Calculations on O loss from RuO(acac)* to give Ru(acac)* and O* on Ru(10-11) (acac: acetylacetonate) with RPBE//rev-vdW-DF2 yield an activation energy from the adsorbed reactant of 0.30 eV. Calculations on Ta(C2H4)Br4* dissociation to TaBr4* + C2H4* on Al3Ta(110)-Al with rev-vdW-DF2 (remark: this method missed its lab check) yield an activation energy from the adsorbed reactant of 0.66 eV.